{"formula": "free pair of neutral fluorine and nickel atoms", "case": "lowest electronic state found, relative to the separate atoms", "xc": "scalar-relativistic MP2", "remark": "not checked against measurements; less sure, as one determinant describes the pair poorly", "pair interaction energy at an interatomic distance of 1.5 Å [eV]": -3.870}